Calculated properties

Task: estimate the DFT (PBEsol) result for Hf_Zr in monoclinic ZrNb₂CN₂ [No. 12] (sublattice concentration 1/5).
Answer: electronic density of states near the Fermi level (within about 0.4 eV) 0.399 states/eV per atom